DFT (PBEsol) run on tetragonal Li2Be2PBi in P4mm, tetragonal finished: bulk modulus B = 50 GPa
PET-MAD-S 1.6 (machine-learned potential) run on trigonal Sr2CaAs2 in P-3m1, trigonal finished: bulk modulus B = 36 GPa
PET-OMat-S (machine-learned potential) run on NiAu5Pd2 in C222 finished: bulk modulus B = 149 GPa
DFT (PBEsol) run on W2NbB2 in P4/mbm finished: bulk modulus B = 314 GPa
DFT (PBEsol) run on trigonal Ti2SnBa3O9 in P-3m1, trigonal finished: bulk modulus B = 170 GPa
DFT (r2SCAN) run on orthorhombic Al4GaAs4Sb in Imm2, orthorhombic finished: bulk modulus B = 70 GPa
DFT (PBEsol) run on trigonal Al6N5As in P31m, trigonal finished: bulk modulus B = 166 GPa
DFT (PBEsol) run on Ti3Co2Ir3 in P-62m finished: bulk modulus B = 248 GPa